Crystal & Theory & Log10 of the forward rate constant in s⁻¹ (200 °C) & Log10 of the forward rate constant in s⁻¹ (300 °C) & Log10 of the forward rate constant in s⁻¹ (400 °C) & Log10 of the backward rate constant in s⁻¹ (300 °C, per site at unit coverages) \\
\hline
the reaction CH3C(C)CHCC* → CH3C(C)CHC* + C* on Ru(0001) & harmonic transition-state theory on RPBE//rev-vdW-DF2 & 3.4 & 5.1 & 6.3 & 0.1 \\